HSE06 on r2SCAN geometries predicts that an In atom (with a share of the trapped electrons; neighbours O at 2.13 and 2.27 Å; H at 2.34 Å; nearest metal Zn at 2.58 Å; 2.34 Å from the defect) at an O vacancy holding one H (charge -1; as H on metal; the missing O was bonded to 2 In and 2 Zn; nearest metals Zn at 1.7 Å, Zn at 1.9 Å, In at 2.7 Å, In at 2.7 Å and Ga at 3.2 Å) in InGaZnO4 (amorphous, quench rate = 270 K/ps) (remark: such values missed their lab check, which had only other elements; a learned potential made the glass; metals trap two of the electrons, and in HSE06 such forms are almost never as stable as charge +1; includes a lasting rearrangement of the glass) has a ¹¹⁵In NMR quadrupolar coupling parameter C_Q of -585 MHz and an electric-field-gradient (EFG) asymmetry η of 0.39.